Computed values

* tantalum carbide (TaC) (#189): GGA-PBEsol ΔE_f -0.15 eV/atom [measured: TaC (phase not stated): formation enthalpy = -144.1 kJ/mol, or -0.7467 eV/atom (single crystal, 298.15 K, extrapolated to x = 1 from TaC_x data, oxygen bomb calorimetry)]
* TiNbC₂ (#123): revTPSS ΔE_f -0.89 eV/atom
* SrZn₅ (#191): r²SCAN ΔE_f -0.23 eV/atom
* Ti₄V₂CN (#164): SevenNet-0 (machine-learned potential) ΔE_f -0.61 eV/atom
* TiTaCu₂ (#187): PET-OMAD-S (machine-learned potential) ΔE_f 0.17 eV/atom
* tin monosulfide (SnS) (#131): DFT-LDA ΔE_f -0.25 eV/atom [measured: SnS (Pnma): formation enthalpy = -100 kJ/mol (298 K)]
* InAuCuSb (#156): PET-OMat-S (machine-learned potential) ΔE_f -0.10 eV/atom
* BeZn₂S₂Se (#156): rSCAN (remark: doubtful: it includes the strain energy of another functional's geometry) ΔE_f -0.96 eV/atom
* half-Heusler lithium zinc arsenide: AM05 ΔE_f -0.47 eV/atom
* TaNbN (#129): GGA-PBEsol ΔE_f -0.82 eV/atom
* PbZnS₂ (#115): GGA-PBEsol ΔE_f -0.46 eV/atom
* TiTaC₂ (#166): GGA-PBEsol ΔE_f -0.86 eV/atom
* TaMoCO (#156): AM05 ΔE_f -0.80 eV/atom
* WC-type tantalum nitride: revPBE (remark: doubtful: it includes the strain energy of another functional's geometry) ΔE_f -1.20 eV/atom [measured: TaN (phase not stated): formation enthalpy = -58.2 kcal/mol (298 K)]
* WTiC (#119): GGA-PBEsol ΔE_f -0.42 eV/atom
* Na₂LiF₃ (#71): GGA-PBEsol ΔE_f -2.76 eV/atom